EAM (force field) run on Mo-Co compound Mo3Co (Cmmm) (remark: doubtful: it relaxed to a cell whose proportions differ from the given one's by over 8%) finished: lowest optical-branch frequency at the BZ center (negative for an imaginary mode) = 71.26 1/cm
GGA-PBE run on GeSi2O6 (C2), +1.5% uniaxial strain along [010] finished: E_strain = 0.455 meV/atom, stress along the uniaxial loading direction (positive for tension) = 1.056 GPa
GGA-PBE run on ordered MnSn1.5Ge0.5 (I41/amd) finished: enthalpy of formation = 0.26 eV atom⁻¹
PBE+U run on LiMn2PbF9 (lithium manganese lead fluoride) (C2/c) finished: enthalpy of formation = -2.82 eV atom⁻¹
GGA-PBEsol run on potassium disilicate (K2Si2O5) (I41/a), under biaxial strain of +1% in the (110) plane finished: c-axis length = 7.767 angstrom, density = 2.399 g cm⁻³, ⟨d_NN⟩ = 1.827 angstrom, shortest K–X distance (X in the first shell) = 2.575 angstrom, first-shell K bond distance (max.) = 2.635 angstrom, lattice strain Δd/d_0 of the (110) planes = -1.208 %; vs measured: unstrained K2Si2O5 (phase not stated): density = 2.456 g/cm³ (298 K)
MACE-MPA-0 (machine-learned potential) run on cadmium ferrite (CdFe2O4) (I41/amd), under biaxial strain of +2% in the (001) plane (remark: doubtful) finished: E_strain = 4.665 meV/atom, avg. in-plane stress (+ = tension) = 2.971 GPa
PBE0@PBE run on GeBi2Sb2Te7 (P3m1), under biaxial strain of -1.6% in the (0001) plane (remark: doubtful: the step to a band edge, which was taken from another method's bands, may not hold here) finished: calculated minimum direct band gap = 0.994 eV
GGA-PBE run on SnSi3O8 (C2) finished: orientationally averaged effective hole mass (harmonic average) = 3.135 m_0